Simulation summary

Within r2SCAN on HSE06 geometries, a germanium dopant on a nitrogen site in wurtzite gallium(III) nitride (charge +2, spin 3/2, about C3v symmetry, nucleus: Ga with 3 N at 1.90 Å and 1 Ge at 2.39 Å, 2.39 Å from the atom with the most spin, mean of 3 alike) (remark: the isotropic part lacks core polarization; in a test radical the isotropic part was over 25% off the all-electron value) is found to have a Fermi contact term for ⁶⁹Ga of -26.9 MHz and a Ga-69 dipolar hyperfine constant A_dip (A∥ = A_iso + 2A_dip) of 17.1 MHz.